DFT results

The (1 1 0) surface of Ru2NiAl3 in P4/mmm, tetragonal (d_slab = 8.4 Å) was studied in MGGAC, where its vacuum work function equals 4.9 eV.
The (0 0 1) surface of HfPd2Au6 in C2/m, monoclinic (d_slab = 12.3 Å) was studied in DFT (r2SCAN), where its vacuum work function equals 4.8 eV.
The (100) surface of VPt2Pd6 in Fmmm (7.7 Å film) was studied in DFT (PBEsol), where its vacuum work function equals 5.1 eV.
The (10-10) surface of Ti2Al in P6_3/mmc, hexagonal (d_slab = 15.6 Å) was studied in DFT (r2SCAN), where its vacuum work function equals 4.0 eV.
A two-dimensional (2D) nanosheet of Ge2Te3 in P-31m, trigonal (number of layers: 2) was studied in rVV10, where its vacuum work function equals 5.2 eV.
A (001) slab of CaZnSn (thickness: approx. 8 Å, indexing: ordered cell, substitution: La for outermost Ca) was studied in DFT (r2SCAN) (remark: doubtful), where its vacuum work function equals 2.4 eV.
The (1 1 0) surface of Ti2TaIr in P4/mmm, tetragonal (d_slab = 8.7 Å) was studied in v2-sregTM, where its vacuum work function equals 4.4 eV.
A (001) slab of NbV6Mo2 (thickness: approx. 9 Å, indexing: ordered cell, substitution: Ta for outermost V) was studied in hybrid DFT (HSE06), where its vacuum work function equals 3.5 eV.
The (10-10) surface of Au2Cu3InSn6 in P-3m1 (3.7 Å film) was studied in DFT (PBEsol), where its vacuum work function equals 4.4 eV.
The (1 0 0) surface of TaAlB in Cmcm, orthorhombic (d_slab = 8.2 Å) was studied in DFT (PBEsol), where its vacuum work function equals 4.5 eV.
The (1 1 0) surface of HfNbIn in I4mm, tetragonal (d_slab = 12.5 Å) was studied in r2SCAN+D3(BJ), where its vacuum work function equals 4.5 eV.
The (0 1 0) surface of SrPdNiAl5 in Imm2, orthorhombic (d_slab = 10.8 Å) was studied in DFT (r2SCAN), where its vacuum work function equals 3.9 eV.
Within DFT (PBEsol), the (0 0 1) surface of Pd4Ag5 in I4/mmm, tetragonal (d_slab = 4.0 Å) is found to have a vacuum work function of 4.8 eV.
Within hybrid DFT (HSE06), the (1 0 0) surface of AuAg2 in Immm, orthorhombic (d_slab = 8.5 Å) (remark: doubtful) is found to have a vacuum work function of 4.2 eV.
The (1 0 0) surface of CaMnSb2 in P4/nmm, tetragonal (d_slab = 6.4 Å) was studied in DFT (r2SCAN) (remark: not the ground state), where its vacuum work function equals 3.7 eV.
Within v2-sregTM, a (11-20) film of AuBi2As (about 10 Å thick (on the ordered crystal's own axes)) is found to have a vacuum work function of 4.4 eV.
The (0 0 1) surface of Pd3AuSn in C2/c, monoclinic (d_slab = 4.6 Å) was studied in DFT (PBEsol), where its vacuum work function equals 5.0 eV.
Within DFT (r2SCAN), a two-dimensional (2D) nanosheet of GeSbTe3 in R3m, rhombohedral (1 ML) (remark: doubtful) is found to have a vacuum work function of 4.9 eV.
The (1 1 0) surface of Sc2O in I4_1/amd, tetragonal (d_slab = 10.8 Å) was studied in vdW-DF-cx, where its vacuum work function equals 2.4 eV.
Within hybrid DFT (HSE06), the (1 0 0) surface of Pt2Pd3Zn2 in C2/m, monoclinic (d_slab = 13.1 Å) is found to have a vacuum work function of 4.8 eV.
Within r2SCAN+rVV10, the (0 1 0) surface of La3NiSi3 in Imm2, orthorhombic (d_slab = 8.7 Å) is found to have a vacuum work function of 3.3 eV.
Within DFT (PBEsol), the (1 0 1) surface of LaCo2As2 in I4/mmm, tetragonal (d_slab = 11.2 Å) is found to have a vacuum work function of 4.5 eV.
The (1 0 0) surface of IrNi in I4_1/amd, tetragonal (d_slab = 5.4 Å) was studied in DFT (PBEsol), where its vacuum work function equals 5.4 eV.
The (1 0 0) surface of BaAu2Ga2 in I4/mmm, tetragonal (d_slab = 4.5 Å) was studied in DFT (PBEsol), where its vacuum work function equals 3.7 eV.
Within DFT (r2SCAN), the (1 0 1) surface of Mn2FeB2 in P4/mbm, tetragonal (d_slab = 6.4 Å) (remark: doubtful) is found to have a vacuum work function of 4.3 eV.
Within DFT (r2SCAN), a (101) film of Ta3B2 (about 9 Å thick, with Nb for the outermost Ta) is found to have a vacuum work function of 3.8 eV.
Within hybrid DFT (HSE06), a (010) slab of MgOsO4 (film thickness ca. 13 Å, Miller indices {110} in the underlying tetragonal lattice, Se substitution at the outermost O positions) (remark: doubtful) is found to have a vacuum work function of 5.6 eV.
Within vdW-DF-C09, the (10-11) surface of SrLa2 in P-3m1, trigonal (d_slab = 15.5 Å) is found to have a vacuum work function of 1.7 eV.
Within DFT (PBEsol), the (10-10) surface of CoPt2 in P-62m, hexagonal (d_slab = 12.6 Å) is found to have a vacuum work function of 5.4 eV.
Within DFT (PBEsol), the (100) surface of CaMg5La2 in I4/mmm (5.0 Å film) (remark: doubtful: the cells may differ in a second way, such as a distortion that only some of them made, so their differences needn't come from the stated change) is found to have a vacuum work function of 3.2 eV.
Within r2SCAN+D3(BJ), the (1 1 0) surface of La5Ag3 in P4/mmm, tetragonal (d_slab = 13.3 Å) is found to have a vacuum work function of 2.8 eV.
Within DFT (LDA), the (110) surface of L10 FeNi in P4/mmm (10.5 Å film) is found to have a vacuum work function of 5.0 eV.